| compound | space group | functional | compression modulus [GPa] |
|---|---|---|---|
| Al$_{2}$AsBP$_{2}$ | I$\bar{4}$m2, No. 119 | SCAN | 100 |